With PBE0, we obtain for Na2Ca11Mg21Ga2O36 (P-3m1) a formation energy of -2.69 eV per atom.